Computed values

- PdRh<sub>2</sub>Ru(110) surface in P4/mmm, no. 123, 7.6 Å thick: MACE-MPA-0 (machine-learned potential) surface energy σ 2.22 J/m^2
- InSiTe3 in P-31m, W substituting for In, 1 in 6: TASK total magnetization of the cell 3 μ_B, maximum site-projected spin moment 2.289 μ_B